First-principles data

compound	symmetry	case	method	result
NbCr3C4	Pm-3m, cubic	-3% (001) biaxial strain, out-of-plane dimension fixed	r²SCAN	density of states within about 0.2 eV of the Fermi energy 0.545 states/eV per atom; spin polarization ratio near the Fermi energy 72.89 %; largest atomic spin magnetic moment 2.023 Bohr magnetons
FeGaAl	Pmmm	-	GGA-PBEsol	density of states within about 0.2 eV of the Fermi energy 0.728 states/eV per atom; Fermi velocity averaged over the Fermi surface 3.746 10⁵ m/s; largest atomic spin magnetic moment 0.000 Bohr magnetons
Re2GaC	P63/mmc, hexagonal	-	TASK	density of states within about 0.2 eV of the Fermi energy 0.710 states/eV per atom
IrNiCu2	C2/m	+2% biaxial strain in the (100) plane	r2SCAN+rVV10	density of states within about 0.2 eV of the Fermi energy 0.988 states/eV per atom; Fermi velocity averaged over the Fermi surface 2.825 10⁵ m/s
MnIr3Al2	P-3m1, trigonal	-	LDA	density of states within about 0.2 eV of the Fermi energy 0.350 states/eV per atom; spin polarization ratio near the Fermi energy 95.10 %; largest atomic spin magnetic moment 3.183 Bohr magnetons; magnetocrystalline anisotropy energy (MAE, easy axis positive) 0.248 meV/atom; Ku 3.027 MJ/m³; orbital magnetic moment of the most magnetic element 0.096 Bohr magnetons
Zr2RuSi2	Immm, orthorhombic	-	GGA-PBEsol	density of states within about 0.2 eV of the Fermi energy 0.563 states/eV per atom
MnCu3Zn4	P4/mmm, tetragonal	-	GGA-PBEsol	density of states within about 0.2 eV of the Fermi energy 0.348 states/eV per atom; spin polarization ratio near the Fermi energy -19.41 %; largest atomic spin magnetic moment 2.678 Bohr magnetons
Co2VSi2	I4/mmm, tetragonal	-	WC	density of states within about 0.2 eV of the Fermi energy 0.703 states/eV per atom
Hf3IrAu2Al3	P-62m, hexagonal	external pressure of 4 GPa	r²SCAN	density of states within about 0.2 eV of the Fermi energy 0.426 states/eV per atom
ScZrBi	I4/mmm, tetragonal	(110)-plane biaxial strain: -3%	LDA	density of states within about 0.2 eV of the Fermi energy 1.060 states/eV per atom
Ta4Nb5	I4/mmm	-	HSE	density of states within about 0.2 eV of the Fermi energy 1.125 states/eV per atom
CoRu2Sb	Fm-3m, cubic	-	rVV10	density of states within about 0.2 eV of the Fermi energy 1.078 states/eV per atom; Fermi velocity averaged over the Fermi surface 2.122 10⁵ m/s; spin polarization ratio near the Fermi energy -19.63 %; largest atomic spin magnetic moment 1.772 Bohr magnetons; magnetocrystalline anisotropy energy (MAE, easy axis positive) 0.000 meV/atom; Ku 0.000 MJ/m³
HfNbGaC	Pm, monoclinic	-	r²SCAN	density of states within about 0.2 eV of the Fermi energy 0.380 states/eV per atom
MnRh2In	P4/mmm	-2% biaxial strain in the (001) plane	LAK	density of states within about 0.2 eV of the Fermi energy 0.277 states/eV per atom; Fermi velocity averaged over the Fermi surface 6.156 10⁵ m/s; spin polarization ratio near the Fermi energy 25.38 %; largest atomic spin magnetic moment 3.953 Bohr magnetons
NbPt2S4Te2	C2/m, monoclinic	-	r2SCAN+rVV10	density of states within about 0.2 eV of the Fermi energy 0.532 states/eV per atom
Y2ScIrGa3Sn2	Amm2, orthorhombic	-	HSE	density of states within about 0.2 eV of the Fermi energy 0.209 states/eV per atom
SrTiH4	R-3m	at 8 GPa	GGA-PBEsol	density of states within about 0.2 eV of the Fermi energy 0.329 states/eV per atom
EuCo4P3	P4/mmm	-	r²SCAN	density of states within about 0.2 eV of the Fermi energy 0.474 states/eV per atom; spin polarization ratio near the Fermi energy 19.04 %; largest atomic spin magnetic moment 6.785 Bohr magnetons
LaB4C4	P-6m2, hexagonal	-	LDA	density of states within about 0.2 eV of the Fermi energy 0.400 states/eV per atom
Co4Ag3Al	Cm, monoclinic	ferromagnetic	r²SCAN	density of states within about 0.2 eV of the Fermi energy 0.505 states/eV per atom; spin polarization ratio near the Fermi energy -43.70 %; largest atomic spin magnetic moment 1.957 Bohr magnetons
InSb	P63/mmc, hexagonal	in the unit cell of InAs	HSE	density of states within about 0.2 eV of the Fermi energy 0.302 states/eV per atom; Fermi velocity averaged over the Fermi surface 11.20 10⁵ m/s
Sc2ZrPd	P4/mmm, tetragonal	-	vdW-DF-cx	density of states within about 0.2 eV of the Fermi energy 1.108 states/eV per atom; Fermi velocity averaged over the Fermi surface 3.051 10⁵ m/s; modulus of rigidity (Hill average) 45.71 GPa; Hill Young's modulus EH 118.2 GPa; C11 163.5 GPa; C12 63.84 GPa
ScGe2	Cmcm, orthorhombic	(001)-plane biaxial strain: -2.4%	rev-vdW-DF2	density of states within about 0.2 eV of the Fermi energy 0.380 states/eV per atom
La2Cu3Al4Ge	P-4m2, tetragonal	in the unit cell of La2Au3Al4Ge	LDA	density of states within about 0.2 eV of the Fermi energy 0.451 states/eV per atom
TiNbC2	P4/mmm, tetragonal	-	r2SCAN+rVV10	density of states within about 0.2 eV of the Fermi energy 0.304 states/eV per atom; Fermi velocity averaged over the Fermi surface 6.785 10⁵ m/s
TiIn2AlO6	R3	+2% biaxial strain in the (0001) plane	WC	density of states within about 0.2 eV of the Fermi energy 0.434 states/eV per atom; spin polarization ratio near the Fermi energy 86.86 %; largest atomic spin magnetic moment 0.547 Bohr magnetons
Fe5Si	P-62m, hexagonal	-	GGA-PBEsol	density of states within about 0.2 eV of the Fermi energy 1.142 states/eV per atom; spin polarization ratio near the Fermi energy 16.28 %; largest atomic spin magnetic moment 0.958 Bohr magnetons; magnetocrystalline anisotropy energy (MAE, easy axis positive) -0.009 meV/atom; Ku -0.142 MJ/m³; orbital magnetic moment of the most magnetic element 0.023 Bohr magnetons
Y2Ga3	Cmcm, orthorhombic	-	HISS	density of states within about 0.2 eV of the Fermi energy 0.358 states/eV per atom
Sc4AlInSi4	P4/m	+6.75% shear strain between [110] and [001]	r2SCAN+rVV10	density of states within about 0.2 eV of the Fermi energy 0.343 states/eV per atom; strain-induced change in total energy 23.81 meV/atom; shear stress component 6.307 GPa
BaRh2B2	I4/mmm, tetragonal	-	GGA-PBEsol	density of states within about 0.2 eV of the Fermi energy 0.256 states/eV per atom
PdPtCu2O4	P2/m	-3% uniaxial strain along [001]	BEEF-vdW	density of states within about 0.2 eV of the Fermi energy 0.739 states/eV per atom; uniaxial stress σ (positive in tension) -6.741 GPa
Ti4N3SO	Cm	-0.8% biaxial strain in the (001) plane	GGA-PBEsol	density of states within about 0.2 eV of the Fermi energy 0.382 states/eV per atom; strain-induced change in total energy 2.028 meV/atom; average in-plane normal stress (+ tensile, − compressive) -3.506 GPa